Task: estimate the PBEsol result for NbMo5Pt2 in P-4m2.
Answer: volume 15.5 Å³/atom

Task: estimate the r²SCAN result for ordered Sn₀.₅Ge₀.₅O₂ in Cmmm, No. 65.
Answer: volume 10.7 Å³/atom

Q: What does r²SCAN give for Zr₄V₈W₄CN₇ in Fmm2, No. 42?
A: The volume is 11.9 Å³/atom.

Task: estimate the SevenNet-0 (machine-learned potential) result for Fe₆SiGe₂ in P6̄2m, No. 189.
Answer: volume 12.4 Å³/atom

Q: What does LDA give for AlIn2GaN4 in I-4?
A: The volume is 12.7 Å³/atom.

Task: estimate the PET-MAD-S 1.6+D3(BJ) (machine-learned potential) result for In₂Ga₃As₄Sb in I4̄m2, No. 119.
Answer: volume 25.7 Å³/atom

Q: What does r²SCAN give for MgZrN₂ in Pnma, No. 62?
A: The volume is 13.3 Å³/atom.

Q: What does PET-OMat-S (machine-learned potential) give for HfZrCoSi2 in C2/m?
A: The volume is 15.8 Å³/atom.